A (010)-oriented surface of CaPb2Bi2 [Cmcm] was studied in r²SCAN, where its surface energy equals 0.24 J/m².

Within evGW0 from r2SCAN, K6CdF8 [Fm-3m] is found to have a least direct gap by evGW0 of 9.56 eV.

V2Ni9Cu [P4/mmm] was studied in r²SCAN, where its largest atomic moment equals 0.31 μB, its magnetisation equals 0.04 T, its size of the spin polarisation at Fermi level equals 53 % and its lead of parallel spins over the best other order equals 6 meV per magnetic atom.

Within PBEsol+DMFT at 600 K, Al2TiN3 [P-3m1] (double counting: following, bands: pbesol, kelvin: 600) is found to have a magnetic ions' share of the states at the poorer edge of the gap by DMFT, taken as 0 if there is no gap or a wide band sets it of 0.00 %.

Ga2GeS [I-42d] was studied in a fit to the RPA's screening (on r2SCAN's bands), where its inverse range of the screening equals 1.20 Å⁻¹.

A (31-1)-oriented surface of TiV5 [C2/m] was studied in GGA-PBEsol, where its work function equals 3.91 eV.

Within r²SCAN, YZnSn2 [P4/nmm] is found to have a shear modulus of 36 GPa and a Young's modulus of 91 GPa.

The (111) surface of Hf4NiGa [P4/mcc] was studied in r²SCAN, where its surface energy equals 2.10 J/m².

Within r2SCAN+rVV10, Sn3Se4 [C2/m] is found to have a density of 5.91 g/cm³, an energy above competing phases of 46 meV/atom, a cohesive energy of 3.45 eV/atom and a states at Fermi level of 0.35 per eV per atom.

Within r2SCAN+U, by a search for non-collinear orders, MgFe3O5 [Cmcm] is found to have a net moment with spins free to turn of 0.00 μB per formula unit.

Within r2SCAN+rVV10, Y3SiTe2 [Immm] is found to have a formation energy of -1.44 eV per atom.

Within r2SCAN+rVV10, CaGeTe2 [P4/mmm] is found to have a magnetic moment of 0.00 μB per atom.